Simulation summary

amorphous phase of InGaZnO$_4$ (270 K/ps quench), Zn atom (bonded to 3 O; 2.86 Å from the defect) at interstitial H (charge -1; as H on metal; nearest metals In at 1.9 Å, In at 1.9 Å, Zn at 2.9 Å, Ga at 3.1 Å and Zn at 3.7 Å) by HSE06 on r²SCAN geometries (remark: such values missed their lab check; a learned potential made the glass; usually not the lowest form at this charge) => quadrupole coupling C_Q of ⁶⁷Zn 48.3 MHz